formula, case, theory, remark, quadrupole coupling C_Q of ¹⁷O [MHz], field-gradient asymmetry η
low-density amorphous structure of InGaZnO4 at 5.24 grams per cubic centimetre, "O atom (bonded to 2 In and 2 Zn; 3.26 Å from the defect) at interstitial H (charge -1; as a hydroxyl; nearest metals Zn at 2.7 Å, In at 2.8 Å, Ga at 2.8 Å, In at 3.0 Å and Zn at 3.1 Å)", r2SCAN, "such values missed their lab check; a learned potential made the glass; metals trap two of the electrons, and in HSE06 such forms are almost never as stable as charge +1; includes a lasting rearrangement of the glass", 1.35, 0.64